Simulation summary

1. c-Si, Va_Si-Ge_Si pair, minimum-energy configuration at every charge state: r²SCAN (remark: the spin is unsure) relaxation volume (charge 0) -17.7 Å³, slope of the formation energy with tensile biaxial strain in the (001) plane (charge 0, minimum over orientations) 28 meV/%, slope of the formation energy with tensile biaxial strain in the (001) plane (charge 0, maximum over orientations) 352 meV/%, slope of the formation energy with tensile strain under uniaxial stress along [110] (charge 0, minimum over orientations) 12 meV/%, slope of the formation energy with tensile strain under uniaxial stress along [110] (charge 0, maximum over orientations) 167 meV/%
2. polar orthorhombic HfO2 (Pca21), H_i-C_O pair, minimum-energy configuration at every charge state: r²SCAN (remark: not checked against measurements) relaxation volume (charge -1, Fermi level at the valence band top) 7.3 Å³, relaxation volume (charge -1, Fermi level at the conduction band bottom) 5.5 Å³, slope of the formation energy with tensile biaxial strain in the (001) plane (charge -1, Fermi level at the valence band top) -107 meV/%, slope of the formation energy with tensile strain under uniaxial stress along [100] (charge -1, Fermi level at the valence band top) -25 meV/%
3. ZnGaInO4 (P2/m), N_O-F_O pair, cation-ordered cell, minimum-energy defect configuration for every charge state: r²SCAN (remark: not checked against measurements) relaxation volume (charge +1, Fermi level at the valence band top) 6.4 Å³, relaxation volume (charge +1, Fermi level at the conduction band bottom) 9.5 Å³
4. 4H-SiC, O_i defect, most stable configuration on the diffusion path: GGA-PBEsol (remark: not checked against measurements) relaxation volume (charge -2, Fermi level at the valence band top) 10.0 Å³, relaxation volume (charge -2, Fermi level at the conduction band bottom) 9.6 Å³